First-principles data

RPBE//r²SCAN+rVV10 predicts that the etch step (*O)Si(OH)3 + H2O(g) + H2O(g) → *OH + H2O(g) + Si(OH)4(g) (H2O breaking the last Si-O back bond, with a second H2O as the proton's relay; once the site has reacted with 2 H2O) on α-cristobalite SiO2(101) with 4.9 single silanols per nm² (1.63 nm² cell) (remark: r2SCAN+rVV10 missed its lab check on barriers; a higher saddle may lie on the way; the saddle covers only a later part of the step; the saddle covers only part of the step) has a barrier for the reverse step, starting from the adsorbed products of 2.89 eV.

detailed balance with unit sticking on RPBE//rev-vdW-DF2 gives AlH(CH3)F/RhAl(110) with mixed Al/Rh termination (remark: the same calculation in rev-vdW-DF2 missed its lab check on binding energies) a log10(k_des/s⁻¹) at 200 °C of -3.5, a log10(k_des/s⁻¹) at 300 °C of 0.1 and a log10(k_des/s⁻¹) at 400 °C of 2.6.

PBEsol gives (Ga, Ta) co-doped anatase TiO2 (3 Ga_Ti + 3 Ta_Ti in 8 f.u.) (one SQS supercell relaxed to zero stress, P1 symmetry, parent anatase axes, a ≤ b) (remark: the same calculation in r2SCAN+rVV10 missed its lab check) a wavenumber of the soft transverse optical phonon polarised along a of 489 1/cm, a frequency of the soft mode polarized along b of 225 1/cm, a soft phonon frequency for polarization along c of 428 1/cm, an a-axis soft-mode contribution normalized to the a-axis ionic dielectric constant of 0.16, a fraction of the b-axis ionic permittivity due to the soft mode of 0.11 and a soft-mode fraction of the ionic dielectric constant along c of 0.10.

r²SCAN+rVV10 predicts that hexanethiol adsorbed on bare TiN(100) surface (1.16 nm² supercell) (remark: not checked against measurements; crowded by its periodic images) has an adsorption energy of the intact molecule, negative when bound of -1.31 eV.

PBEsol (partly with r²SCAN force constants) + T-matrix and Boltzmann transport predicts that H at an interstitial site in β-silicon nitride in P63/m, hexagonal (charge state +1, free-carrier scattering neglected, defect concentration 1 × 10²⁰ cm⁻³) (remark: the same calculation in r2SCAN missed its lab check on dopants that give free carriers; the defect's scattering is probably a little low; this method makes the pure crystal's conductivity far too high) has an average phonon-defect scattering rate at 2 THz due to force-constant changes only of 0.10 ns⁻¹, an average phonon-defect scattering rate at 3 THz due to force-constant changes only of 0.62 ns⁻¹, an average phonon-defect scattering rate at 4 THz due to force-constant changes only of 1.8 ns⁻¹, an average phonon-defect scattering rate at 6 THz due to force-constant changes only of 8.3 ns⁻¹, an average phonon-defect scattering rate at 8 THz due to force-constant changes only of 21 ns⁻¹ and an average phonon-defect scattering rate at 12 THz due to force-constant changes only of 49 ns⁻¹.

r²SCAN on r²SCAN+rVV10 geometries predicts that Al in place of Hf paired with a vacancy of O at the 180° domain wall on (010) in polar orthorhombic (Pca21) HfO2 (with the tetragonal pattern reversed and the polar layers in register, which is locally Pbca, charge +1, defect at (0, 0, 0) and (-0.25, -0.25, 0.25) of the non-polar parent's cell, 3-fold O site, one defect per 53 Å² of wall, wall moving with oxygen crossing the cation plane) (remark: not checked against measurements) has an E_b of the pristine domain wall (same wall area) of 0.856 eV.

ωB97M-V//ωB97X-D3(BJ) predicts that the gas-phase fragmentation of the ZrCl anion to Cl⁻ and neutral Zr (remark: not checked against measurements; an atom's spin-orbit lowering may be too small) has a fragmentation energy at 0 K of 2.18 eV.

ωB97X-D3(BJ) gives gaseous MoOCl(NH2)⁻ (doublet, anion of: amidochlorooxomolybdenum) a Hirshfeld spin population on the Cl atom of 0.05 and a Hirshfeld spin population ρ_s(amido) of 0.04.

RPBE//rev-vdW-DF2 gives the elementary step SiH3N(C(CH3)(NCH3))(CH3)* → SiH3* + Me-amd* over Si-terminated RhSi(011) (structure type MnP, b < a < c setting) (Me-amd: N,N'-dimethylacetamidinate) (remark: not checked against measurements) a reaction energy relative to isolated adsorbed species, without coadsorbate interactions of -1.32 eV.

r2SCAN predicts that tetragonal (P42/nmc) Hf0.5Zr0.5O2 with Ba on 3.12% of the cation sites and compensating vacancies on 1.56% of the O sites (clamped to the polar phase's (111) plane at -1% biaxial strain, in its own lowest orientation, one quasi-random Zr16Hf15BaO63 cell) (remark: not checked against measurements; the tetragonal cell is distorted, and is tetragonal only on average) has a smallest pseudocubic lattice constant of 5.115 Å, a middle pseudocubic lattice parameter of 5.138 Å and a max(a_pc, b_pc, c_pc) of 5.168 Å.

r²SCAN+rVV10 predicts that polar Pca2₁ HfO2 containing La on 18.8% of cation sites together with compensating O-site vacancies on 4.69% of O sites (zero external stress, one Hf26La6O61 SQS supercell, one domain, index 1 for the long axis and 3 for the polar axis, pointing along P relative to fluorite) (remark: not checked against measurements; the polar phase is strongly distorted) has an elastic stiffness coefficient c44 (Voigt notation) of 79 GPa, an elastic stiffness coefficient c55 (Voigt notation) of 70 GPa and an elastic stiffness coefficient c66 (Voigt notation) of 72 GPa.

r2SCAN gives polar orthorhombic (Pca21) HfO2 with Fe on 18.8% of the cation sites and compensating vacancies on 4.69% of the O sites (stress-free, one quasi-random Hf26Fe6O61 cell) (remark: not checked against measurements) a mean electronic dielectric constant of 4.99.